Computed values

Mn2Ni2OF6 (Fd-3m); DFT-r2SCAN; net magnetic moment 0.00 μB per atom
Al1 Co4 Mo1 (F-43m); DFT (LDA); net magnetic moment 0.00 μB per atom